Computed values

compound, space group, case, theory, energy of cleavage [J/m2]
InBr3, C2/m, "sheet, 2 layers", PET-OMat-S+D3(BJ) (machine-learned potential), 0.19
HfZrSnS6, R3, "sheet, 3 layers", r2SCAN+D3(BJ), 0.33
monoclinic ScBr2I, "C2/m, no. 12", "free-standing 2D crystal, 2 monolayers", HSE06+D3, 0.13
HfSnPtSe6, Cm, "sheet, 1 layer", HSE06+D3, 0.25
monoclinic HfTiS4, "C2/m, no. 12", "free-standing 2D crystal, 2 monolayers", HSE06+D3, 0.28
hexagonal AlSe, "P63mc, no. 186", "free-standing 2D crystal, 1 layer thick", r2SCAN+D3(BJ), 0.24